r2SCAN+rVV10 gives the reaction Ge-Se + H2O → Ge-OH + H-Se of one molecule with one Ge-Se bond in GeSe2 (amorphous) (reactant geometry with the molecule by one typical bond, r(Ge–Se) = 2.39 Å, θ(Ge–Se–Ge) = 78°, CN(attacked Ge) = 4 Se, CN(leaving Se) = 2 Ge) (remark: a learned potential made the glass) a Ge–Se distance for the scissile bond (attacked to departing atom) of 2.38 Å, a Ge(attacked)–O(molecule) distance of 5.79 Å, an O(molecule)–H(transferred) distance of 0.97 Å and a distance between the leaving Se and the transferred H of 5.97 Å.